Computed values

HSE06 run on α-Al₂O₃, Al vacancy (V(Al)), charge -2, spin 1/2, about C1 symmetry, nucleus: Al with 6 O at 1.84 to 1.99 Å, 1.99 Å from the atom with the most spin (remark: the isotropic part lacks core polarization) finished: isotropic hyperfine parameter a for ²⁷Al = -12.0 MHz, ²⁷Al anisotropic hyperfine constant b (A∥ = a + 2b) = 0.97 MHz